DFT results

According to anisotropic Eliashberg theory in r2SCAN, Pt7Cu (Fm-3m) has an anisotropic Eliashberg Tc (r2SCAN) of 0.8 K.